Simulation summary

* Pt₂Cu(0001) (No. 194), d_slab = 13.2 Å: HSE06 hybrid DFT (remark: doubtful) density of states within about 0.2 eV of the Fermi level 0.608 states/eV per atom
* CrGe (No. 191): HSE06 hybrid DFT density of states within about 0.2 eV of the Fermi level 0.415 states/eV per atom
* Hf₂FeIn(110) (No. 123), d_slab = 4.3 Å: r2SCAN meta-GGA density of states within about 0.2 eV of the Fermi level 0.903 states/eV per atom
* BaAu₃Si(100) (No. 107), d_slab = 9.3 Å: HSEsol+SOC density of states within about 0.2 eV of the Fermi level 0.406 states/eV per atom
* W2B (I4/mcm): AM05 density of states within about 0.2 eV of the Fermi level 0.581 states/eV per atom
* TiWCu(100) (No. 129), d_slab = 7.8 Å: rMS-RPBEl density of states within about 0.2 eV of the Fermi level 0.952 states/eV per atom
* TiMoC, (110) thin film, ca. 8 Å thick: DFT (PBEsol) density of states within about 0.2 eV of the Fermi level 0.703 states/eV per atom
* inverse Heusler Mn₂FeGa(110) (No. 216), d_slab = 8.0 Å: DFT (PBEsol) (remark: doubtful) density of states within about 0.2 eV of the Fermi level 0.955 states/eV per atom, spin polarisation near the Fermi level 2.71 %
* HfTi₃C₂N₂(110) (No. 99), d_slab = 10.9 Å: r²SCAN+SOC density of states within about 0.2 eV of the Fermi level 0.268 states/eV per atom
* MgNb₂Rh₃(110) (No. 123), d_slab = 4.1 Å: HISS (remark: doubtful) density of states within about 0.2 eV of the Fermi level 0.559 states/eV per atom
* Ba₃SnCl₂ (No. 71): r2SCAN meta-GGA density of states within about 0.2 eV of the Fermi level 0.198 states/eV per atom
* IrRh₈(001) (No. 139), d_slab = 3.8 Å: HSE06 hybrid DFT density of states within about 0.2 eV of the Fermi level 1.271 states/eV per atom
* CaAg3In (I4mm), (100) surface, 10.3 Å film: HSE06 hybrid DFT density of states within about 0.2 eV of the Fermi level 0.427 states/eV per atom
* Sc₃Co₂Zn(110) (No. 123), d_slab = 8.7 Å: DFT (PBEsol) density of states within about 0.2 eV of the Fermi level 0.895 states/eV per atom
* WCrB (No. 71): r2SCAN meta-GGA density of states within about 0.2 eV of the Fermi level 0.468 states/eV per atom
* TaNi4Ga (C2/m), (010) surface, 15.5 Å film: HSE06 hybrid DFT density of states within about 0.2 eV of the Fermi level 0.411 states/eV per atom
* Ti₂Rh₃(001) (No. 139), d_slab = 22.4 Å: r2SCAN meta-GGA density of states within about 0.2 eV of the Fermi level 0.667 states/eV per atom
* Cr₄InAlC₂(11-20) (No. 187), d_slab = 7.2 Å: DFT-LDA (remark: doubtful) density of states within about 0.2 eV of the Fermi level 0.815 states/eV per atom, spin polarisation near the Fermi level 15.72 %, largest spin moment on one atom 2.711 μB
* YInBi₂ (No. 123): OFR2 density of states within about 0.2 eV of the Fermi level 0.513 states/eV per atom, mean Fermi velocity 6.838 10⁵ m/s
* Ca₃Mg₂In₃(010) (No. 71), d_slab = 7.4 Å: HSE12s (remark: doubtful) density of states within about 0.2 eV of the Fermi level 0.686 states/eV per atom
* YbFe4Ge2 (P42/mnm), (001) surface, 9.4 Å film: BEEF-vdW (remark: 4f moments left out) density of states within about 0.2 eV of the Fermi level 0.944 states/eV per atom, spin polarisation near the Fermi level -49.03 %, largest spin moment on one atom 2.348 μB
* Pd₃Sb₂ (No. 72): HSE06 hybrid DFT density of states within about 0.2 eV of the Fermi level 0.335 states/eV per atom
* Y2RhSn (P21/m): vdW-DF3-opt1 density of states within about 0.2 eV of the Fermi level 0.512 states/eV per atom
* W₂ReS₅Se (No. 8): r²SCAN+D3(BJ) density of states within about 0.2 eV of the Fermi level 0.387 states/eV per atom
* BaMn₃As₃(0001) (No. 176), d_slab = 10.2 Å: optB88-vdW density of states within about 0.2 eV of the Fermi level 0.687 states/eV per atom, spin polarisation near the Fermi level 43.15 %, largest spin moment on one atom 0.722 μB
* TiAlV₂C₄(010) (No. 12), d_slab = 5.9 Å: HSE06 hybrid DFT density of states within about 0.2 eV of the Fermi level 0.279 states/eV per atom
* MgHfSb (No. 129): HSE12 density of states within about 0.2 eV of the Fermi level 0.182 states/eV per atom
* In₃Se₂(100) (No. 43), d_slab = 9.1 Å: HSE06 hybrid DFT density of states within about 0.2 eV of the Fermi level 0.307 states/eV per atom
* LaScNi₂Ga₂ (No. 164): SG4 density of states within about 0.2 eV of the Fermi level 0.897 states/eV per atom
* TiTa₂Ru₄Al, (110) thin film, thickness of about 9 Å, with substitution of the outermost Al by Ag: DFT-LDA density of states within about 0.2 eV of the Fermi level 0.645 states/eV per atom
* BaSr2Mg2In2 (R-3m): DFT (PBEsol) density of states within about 0.2 eV of the Fermi level 0.673 states/eV per atom, shear modulus (Hill average) 16.51 GPa, Young's modulus (Hill average) 40.04 GPa, elastic constant C11 59.01 GPa, elastic constant C12 17.02 GPa, elastic constant C13 14.36 GPa
* Sc₃PdAg₂(101) (No. 123), d_slab = 9.5 Å: vdW-DF-C09 density of states within about 0.2 eV of the Fermi level 0.985 states/eV per atom